tetragonal Co₄PSi₃Y₂ [P4mm] (under uniaxial strain of -2% in the [110] direction) was studied in DFT-r2SCAN, where its cell volume per atom equals 14 Å³ per atom. Within DFT-PBEsol, orthorhombic AsSc₂Se [Pmmn] is found to have a cell volume per atom of 20 Å³ per atom. Within DFT-PBEsol, monoclinic CrO₄Zn₂ [C2/c] is found to have a cell volume per atom of 14 Å³ per atom. rhombohedral ordered Cd₀.₇₅Hg₀.₂₅S [R3̄m] was studied in DFT-r2SCAN, where its cell volume per atom equals 21 Å³ per atom. Within r²SCAN+D3(BJ), monoclinic MoSSe₇W₃ [Cm] is found to have a cell volume per atom of 20 Å³ per atom. triclinic Cl₇InSe [P1] (under 2 GPa) was studied in MACE-MPA-0+D3(BJ) (machine-learned potential), where its cell volume per atom equals 26 Å³ per atom. Within GFN1-xTB (tight binding), orthorhombic BeSe₂ [Pnnm] (under 2 GPa) is found to have a cell volume per atom of 17 Å³ per atom. trigonal Pt₃S₄Se₄Ti [P3m1] (under 1 GPa) was studied in GFN1-xTB (tight binding) (remark: doubtful: it relaxed to a cell whose proportions differ from the given one's by over 8%), where its cell volume per atom equals 17 Å³ per atom. monoclinic Cu₄GeSe₈SnZn₂ [C2] (under 1 GPa) was studied in vdW-DF2, where its cell volume per atom equals 25 Å³ per atom. Within rev-vdW-DF2, NbS2 [R3m] is found to have a cell volume per atom of 19 Å³ per atom. CuSnZn2O4 [P2/m] was studied in MACE-MPA-0 (machine-learned potential), where its cell volume per atom equals 13 Å³ per atom. NbAl6 [C2/m] (+0.8% uniaxial strain along [001]) was studied in DFT-HSE06, where its cell volume per atom equals 17 Å³ per atom. Within DFT-r2SCAN, orthorhombic TaTi₂ [Cmmm] is found to have a cell volume per atom of 17 Å³ per atom. rhombohedral F₆RbRu [R3̄m] was studied in MS-B86bl, where its cell volume per atom equals 19 Å³ per atom. rhombohedral CaO₆Pb₂Ru [R3] (R3-ordered, unlike-pair fraction 43%) was studied in DFT-PBEsol, where its cell volume per atom equals 14 Å³ per atom. Within SevenNet-l3i5+D3(BJ) (machine-learned potential), trigonal AlO₃Si [P3̄1m] (under uniaxial strain of -1% in the [11̄00] direction) is found to have a cell volume per atom of 11 Å³ per atom.